Task: estimate the TASK on r2SCAN geometries result for cerium-doped cubic SrTiO3 (space group Pm-3m), 6.25% Sr-site substitution, 1.0×10²¹ cm⁻³ (periodic dopants in the neutral charge state, lattice vectors of the r2SCAN-relaxed undoped host, spin-orbit effects omitted) (remark: the same calculation in HSE06 missed its lab check; forms that distort the whole host were lower).
Answer: theoretical shift in band-gap energy when the undoped host is given as many electrons, balanced by a uniform positive background charge 0.101 eV, optical mass of the pristine host at the same free-electron density with compensating jellium 0.763 m_0 and unscreened plasma frequency of the undoped host with the same number of electrons in a jellium background 1.38 eV

Task: estimate the HSE06 on r2SCAN geometries result for GaN:Hf (P63mc, [Hf] = 2.7×10²¹ cm⁻³, 6.25% of Ga sites) (periodic dopants in the neutral charge state, lattice vectors of the r2SCAN-relaxed undoped host, spin-orbit effects omitted) (remark: this method missed its lab check).
Answer: theoretical shift in band-gap energy when the undoped host is given as many electrons, balanced by a uniform positive background charge -0.260 eV, optical gap widening in a charged cell of the undoped host with as many extra electrons and a uniform positive background 2.071 eV, optical mass of the pristine host at the same free-electron density with compensating jellium 0.590 m_0 and unscreened plasma frequency of the undoped host with the same number of electrons in a jellium background 2.53 eV